r2SCAN+rVV10 gives orthorhombic AgTlS in Pnma a modulus of rigidity of 15 GPa and an E of 40 GPa.

r2SCAN+U gives rhombohedral VZnLiO4 in R3 a modulus of rigidity of 24 GPa and an E of 65 GPa.

r2SCAN+rVV10 predicts that In7RhAs8S32 in I-4 has a modulus of rigidity of 12 GPa and an E of 30 GPa.

r²SCAN gives orthorhombic CuZr3N in Cmcm a modulus of rigidity of 74 GPa and an E of 192 GPa.

r²SCAN predicts that Y3AsS2 in P-3m1 has a modulus of rigidity of 57 GPa and an E of 141 GPa.

r²SCAN predicts that ScAuAl in P-62c has a modulus of rigidity of 42 GPa and an E of 113 GPa.

r²SCAN gives Cr2VTe4 in C2/m a modulus of rigidity of 32 GPa and an E of 80 GPa.

r2SCAN+rVV10 gives tetragonal BeCu2SiS4 in I-42m a modulus of rigidity of 45 GPa and an E of 117 GPa.

r²SCAN predicts that orthorhombic Ru2MgSi in Cmcm has a modulus of rigidity of 79 GPa and an E of 204 GPa.

r²SCAN predicts that monoclinic VNa2O3 in C2/m has a modulus of rigidity of 65 GPa and an E of 160 GPa.

r²SCAN predicts that monoclinic V5TaC6 in C2/m has a modulus of rigidity of 222 GPa and an E of 536 GPa.

r²SCAN gives tetragonal ZnCeGeO in P4/nmm a modulus of rigidity of 52 GPa and an E of 125 GPa.

r²SCAN gives monoclinic Zr5RbS8 in C2/m a modulus of rigidity of 33 GPa and an E of 84 GPa.

PBEsol gives orthorhombic Ti2Si3 in Fmmm a modulus of rigidity of 105 GPa and an E of 252 GPa.

r²SCAN gives tetragonal CaLi2GeO4 in I-42m a modulus of rigidity of 51 GPa and an E of 130 GPa.

r2SCAN+rVV10 gives monoclinic LiKSi2O5 in P2_1 a modulus of rigidity of 37 GPa and an E of 88 GPa.